Calculated properties

Y2NiCuC2 (No. 139), face: (0 0 1) by a learned potential, on slabs that it relaxed and DFT didn't => mean surface energy γ of the equilibrium morphology (slabs relaxed by ML force field, not by DFT) 1.63 J m-2, percentage area of the dominant form in the equilibrium habit, from slabs optimised with a machine-learned interatomic potential and not DFT 47 %, equilibrium crystal shape (ECS) flatness (slabs relaxed by ML potential, not DFT) 1, equilibrium morphology elongation (slabs optimised with an ML potential, not with DFT) 1.34, ECS sphericity from MLFF-relaxed slabs without DFT relaxation 0.92, A({001})/A_total in the Wulff construction (slabs relaxed by MLIP only, not DFT) 11 %
ZnAs2O4 (Pnma) by a learned potential, on slabs that it relaxed and DFT didn't => mean surface energy γ of the equilibrium morphology (slabs relaxed by ML force field, not by DFT) 0.42 J m-2, percentage area of the dominant form in the equilibrium habit, from slabs optimised with a machine-learned interatomic potential and not DFT 45 %, equilibrium crystal shape (ECS) flatness (slabs relaxed by ML potential, not DFT) 1.07, equilibrium morphology elongation (slabs optimised with an ML potential, not with DFT) 1.96, ECS sphericity from MLFF-relaxed slabs without DFT relaxation 0.87
Cs2K2MgIn2As4 (No. 49) by a learned potential, on slabs that it relaxed and DFT didn't => mean surface energy γ of the equilibrium morphology (slabs relaxed by ML force field, not by DFT) 0.20 J m-2, percentage area of the dominant form in the equilibrium habit, from slabs optimised with a machine-learned interatomic potential and not DFT 48 %, equilibrium crystal shape (ECS) flatness (slabs relaxed by ML potential, not DFT) 1.14, equilibrium morphology elongation (slabs optimised with an ML potential, not with DFT) 3.36, ECS sphericity from MLFF-relaxed slabs without DFT relaxation 0.70
silver antimony selenide (No. 62) by a learned potential, on slabs that it relaxed and DFT didn't => mean surface energy γ of the equilibrium morphology (slabs relaxed by ML force field, not by DFT) 0.37 J m-2, percentage area of the dominant form in the equilibrium habit, from slabs optimised with a machine-learned interatomic potential and not DFT 30 %, equilibrium crystal shape (ECS) flatness (slabs relaxed by ML potential, not DFT) 1.03, equilibrium morphology elongation (slabs optimised with an ML potential, not with DFT) 1.08, ECS sphericity from MLFF-relaxed slabs without DFT relaxation 0.93